crystal	space group	system	theory	remark	result
AuGaSeTe	No. 187	-	PBE+D3(BJ)	-	average volume per atom 28 Å3/atom
In₂Ga₂Al₃P₇	No. 119	-3% strain applied along the [001] axis	GGA-PBEsol	doubtful	average electron effective mass 0.34 m0
In₄Te₂SeS	-	two-dimensional crystal, uniaxial strain of +1.5% parallel to the shortest primitive vector	DFT-LDA	-	computed minimum direct band gap 0.815 eV
Fe2CoNi	Cm	-	GGA-PBE	-	N(E) within ~0.2 eV of E_F 0.899 states/eV per atom; average electron speed at the Fermi level 2.648 10⁵ m/s; near-E_F spin polarization -62.59 %; max. atomic spin moment m_s 2.588 μ_B